monoclinic (P21/c) HfO2 with Al on 3.12% of the cation sites and H on 1.56% of the anion sites, stress-free, one quasi-random Hf31AlO63H cell by r2SCAN+rVV10 -> mean Born effective charge of Al 3.37 e, mean Born effective charge of Hf 5.11 e, mean Born effective charge of O -2.55 e, mean Born effective charge of H -0.89 e